Calculated properties

Calculations on Ti2ZrPb3O9 [Pmm2, no. 25] with r2SCAN yield a field gradient Vzz (Zr) of -7.63 ×10²¹ V/m², a field gradient's asymmetry (Zr) of 0.35, a quadrupole coupling size (Zr) of 32.5 MHz, a highest NQR line (Zr) of 9.52 MHz, a field gradient Vzz (Ti) of -3.31 ×10²¹ V/m² and a field gradient's asymmetry (Ti) of 0.16. Calculations on HfAgTmS4 [Imma, no. 74] with r2SCAN yield a nearest neighbours (Ag–S) of 2.52 Å, a nearest neighbours (Hf–S) of 2.53 Å and a nearest neighbours (Tm–S) of 2.67 Å. With r2SCAN, we obtain for AlCuPt3 [Cmcm, no. 63] a resistivity times mean free path along worst axis of 13.0 ×10⁻¹⁶ Ω m². Calculations on tin-119 Mössbauer spectra of Sn3GaRh2Ca2 [Cm, no. 8] with r2SCAN yield a mean isomer shift against CaSnO3 or SnO2 of 1.83 mm/s. Calculations on WSrBa2N4 [Pmn2_1, no. 31] with r2SCAN yield a quadrupole coupling size (Sr) of 28.0 MHz, a highest NQR line (Sr) of 4.62 MHz, a field gradient Vzz (W) of 16.3 ×10²¹ V/m² and a field gradient's asymmetry (W) of 0.34. Calculations on Rh2NpGe2 [I4/mmm, no. 139] with r2SCAN yield a nearest neighbours (Rh–Ge) of 2.45 Å and a nearest neighbours (Np–Ge) of 3.20 Å. With r2SCAN, we obtain for MgCa6Ba [R-3m, no. 166] a quadrupole coupling size (Mg) of 3.31 MHz and a highest NQR line (Mg) of 0.994 MHz. With r2SCAN, we obtain for Cr8Fe2NiCuS16 [R3m, no. 160] a mean electron mass of 4.00 electron masses.